First-principles data

At the DD-PBE0 level, F on O's site in amorphous InGaZnO4 (at an O site originally bonded to Ga at 1.89 Å, Zn at 2.07 Å, In at 2.13 Å, Zn at 2.15 Å, Fermi level at the conduction band minimum, against ½F2 and ½O2) (remark: a learned potential made the glass; not checked against measurements; one site in one model; includes a lasting rearrangement of the glass) shows an E<sub>f</sub> (q = -1) of -0.19 eV.

At the r²SCAN+rVV10//rev-vdW-DF2 level, SiCH3/Ru(0001) (remark: the same calculation in rev-vdW-DF2 missed its lab check) shows a ΔE<sub>form</sub> with CH<sub>4</sub>, SiH<sub>4</sub> and H<sub>2</sub> gases as the energy reference of -1.69 eV.